Task: estimate the PET-OMAD-S (machine-learned potential) result for the (100) facet of SrMg₄Ga₂ in Cmmm (t_film = 11.3 Å).
Answer: surface energy per unit area 0.80 J/m2

Task: estimate the PBEsol result for an In-on-Al substitution (In_Al) (site 3 of 7) in GaAl₇Sb₈ in P3m1 (1 out of 21).
Answer: substitutional energy 0.15 eV

Task: estimate the r2SCAN result for a Cd-on-Zn substitution (Cd_Zn) in KLiZnO₂ in C2/m (1 out of 6).
Answer: cell length a 10.86 angstrom, b-axis lattice constant 3.368 angstrom, lattice parameter c 8.268 angstrom, average bond length at the dopant site (4 nearest neighbors) 2.188 angstrom and per-atom volume change ΔV/V0 2.744 %

Task: estimate the PET-OMat-S+D3(BJ) (machine-learned potential) result for a Bi-on-Se substitution (Bi_Se) (site 3 of 4) in AuPSe₄ in P1̄ (1 out of 24).
Answer: substitutional energy 0.34 eV

Task: estimate the r2SCAN+D3(BJ) result for a S-on-Te substitution (S_Te) in PtTe in R3̄m (1 out of 14).
Answer: DOS within ~0.4 eV of EF 0.435 states/eV per atom

Q: What does vdW-DF2 give for a neutral Al vacancy in La6YAl in P4/mmm (32-atom cell, from the pure elements) (remark: doubtful: it includes the strain energy of another functional's geometry)?
A: The defect formation energy is 2.18 eV.

Task: estimate the vdW-DF-cx result for a neutral Bi vacancy in Ti6PdBi in Pm-3 (32-atom cell).
Answer: DOS within ~0.4 eV of EF 1.300 states/eV per atom

Q: What does HSE06 give for a sheet of AuTlBr₄ in C2/m (4L)?
A: The ionization energy is 7.27 eV.

Task: estimate the optB88-vdW result for the (110) facet of IrPdCuGa in F4̄3m (t_film = 6.3 Å).
Answer: work function φ 5.25 eV

Task: estimate the r2SCAN result for the (010) surface of Rb2SnZn2Te4 in C2/m (4.4 Å film).
Answer: ionization energy 4.46 eV

Q: What does r2SCAN give for the (101̄1) facet of Pd₂AgSn₄ in R3̄m (t_film = 11.2 Å)?
A: The work function φ is 4.40 eV.

Q: What does PBEsol give for a neutral Mn-on-Sc antisite (Mn_Sc) in ScMnFeB₂ in I4̄m2 (relative to the pure elements, supercell of 25 atoms)?
A: The defect formation energy is 2.16 eV.